First-principles data

MgBe2As2 (space group P-3m1), hole-type charge carriers by r2SCAN+SOC (remark: The undoped crystal's own electrons and holes change the coefficient by 10 μV/K or more up to 10¹⁸ per cm³ at 900 K, and the second set's often at heavier doping and lower temperature too. Those values hang on the gap, and on giving electrons and holes the same relaxation time. r2SCAN usually makes a gap too narrow. HSE06 gives these bands a gap of 0.84 eV) -> highest power factor over relaxation time (300 K) 5.1 ×10¹⁰ W/(m K² s), highest power factor over relaxation time (600 K) 18 ×10¹⁰ W/(m K² s), highest power factor over relaxation time (900 K) 36 ×10¹⁰ W/(m K² s)